Task: estimate the r2SCAN meta-GGA result for BaPd₂GeSb in P4/nmm.
Answer: Ba-5d N(E_F) per eV per Ba atom 0.51, Pd-4d N(E_F) per eV per Pd atom 0.33, Ge-4s N(E_F) per eV per Ge atom 0.070, Ge-4p N(E_F) per eV per Ge atom 0.52, Sb-5s N(E_F) per eV per Sb atom 0.031 and Sb-5p N(E_F) per eV per Sb atom 0.68